Computed values

Compound, Space group, Case, Functional, Remark, ε(3+/5+) − Ev [eV]
alpha-gallium oxide, R3̄c, interstitial N atom (Nᵢ), G0W0 from r2SCAN + r2SCAN relaxation energies, a lower state may be missing; an unsure finite-size correction; the host's gap may be too narrow; not converged with the cell's size; not checked against measurements, 1.12